[optB88-vdW//rev-vdW-DF2] RhCl2 adsorption on Si-terminated MnP-type RhSi(011), axes ordered b < a < c (remark: the same calculation in rev-vdW-DF2 missed its lab check; some starts fell apart, so it may be short-lived): formation energy (reference species: Rh(s), HCl(g), H2(g)) = -1.78 eV
[HSE06] N on O's site in amorphous In-Zn oxide (In:Zn = 1:1), at an O site originally bonded to Zn at 1.96 Å, In at 2.02 Å, In at 2.14 Å, Fermi level at the conduction band minimum, against ½N2 and ½O2 (remark: a learned potential made the glass; not checked against measurements, and a related check on crystals missed; one site in one model): E^f (q = +1) = 5.05 eV, E^f (q = -1) = 4.44 eV
[PBEsol] the W adatom on bcc W(110), ideal cut (remark: not checked against measurements): energy of formation relative to the bulk = 1.39 eV
[HISS] an O vacancy holding one H in amorphous In-Ga-Zn oxide (In:Ga:Zn = 1:2:1), mean over sites, Fermi level at the conduction band minimum, against ½O2 and ½H2 (remark: a learned potential made the glass; not checked against measurements): E^f (q = +1) = 3.85 eV